Computed values

We ran one-shot HSE06 on r2SCAN+rVV10 orbitals and geometries on an unsupported (100) nanosheet comprising 6 cationic layers of orthorhombic Pca21-Hf0.5Zr0.5O2 (P along c, Hf and Zr in alternate planes, 1×2 periodicity, bare slab, doping 1 Be_Hf and 1 V_O per 51 Å², dopant sites in the first cation layer at the face with the lower vacuum level before doping) (remark: not checked against measurements) and found that its doping energy per Be atom, wurtzite BeO source and m-HfO2 sink is 0.224 eV per Be.